We ran r2SCAN on intermetallic Sc5Cu2 [I4/mmm] and found that its maximum on-site magnetic moment is 0.63 Bohr magnetons, its volume magnetization μ_0M is 0.09 T, its magnitude of the spin polarization at the Fermi level is 22 % and its energy of the lowest non-ferromagnetic order relative to the ferromagnetic state is 8 meV per magnetic atom.
When the (100) surface of BeHgSi2P4 [I-4] is calculated with DD-RSH-CAM, as a correction to r2SCAN, the electron affinity (EA) from the DD-RSH-CAM hybrid functional is 3.81 eV and the ionisation energy of the most stable surface (DD-RSH-CAM) is 5.69 eV.